Computed values

With r2SCAN+rVV10, we obtain for a 2D slab of FeS (P4/nmm) (thickness 1 layer) a WF of 4.90 eV.

Calculations on Va_Hf^× in rock-salt CHf (32-atom host supercell, C-rich regime) with DFT-PBEsol yield a formation enthalpy of 7.46 eV.

With DFT (LDA), we obtain for Ga_Tl in PbTl (R-3m) (6.25% Ga substitution) a density of states within about 0.4 eV of the Fermi energy of 0.385 states/eV per atom.

With PET-OMat-S (machine-learned potential), we obtain for ordered CaW0.5Mo0.5O4 (I-4) a bulk modulus of 74 GPa.

With PET-OMat-S (machine-learned potential), we obtain for Co3Pb2SnTh3 (Amm2) a volume per atom of 22.0 Å³ per atom.

Calculations on BiGe2SbTe5 (Cm) with RPBE (remark: doubtful: it includes the strain energy of another functional's geometry) yield a formation energy from the elements of -0.09 eV atom⁻¹.

With HSE06@PBE, we obtain for the ordered In0.5Ga0.5AlO3 (10-10) surface (P-3m1) (8.2 Å thick layer) a calculated smallest valence-to-conduction band gap at the same k-point of 3.399 eV.

With DFT-r2SCAN, we obtain for Va_Ir^× in rutile-type IrO2 (periodic cell with 24 atoms) an average outward relaxation of the first-neighbor shell around the defect of 0.101 Å and a largest displacement magnitude among host-lattice atoms of 0.140 Å.